Computed values

wurtzite-type ZnO with cadmium substituted on 8.33% of the cation sites, (0001) monodomain film, in-plane biaxial strain 0%, a single quasi-random Zn₄₄Cd₄O₄₈ configuration by DFT-LDA (remark: the same calculation in r2SCAN+rVV10 missed its lab check) => piezoelectric constant d33,f of a clamped film (along its normal) 6.02 pm/V
polar orthorhombic (Pca21) Hf0.5Zr0.5O2 with Al on 3.12% of the cation sites and P on 3.12% of the cation sites, stress-free, one quasi-random Hf15Zr15AlPO64 cell, single domain, axis 1 the long one and 3 along the polarization as counted from fluorite by r2SCAN meta-GGA (remark: not checked against measurements) => piezoelectric constant d33,f of a clamped film (along c) -4.12 pm/V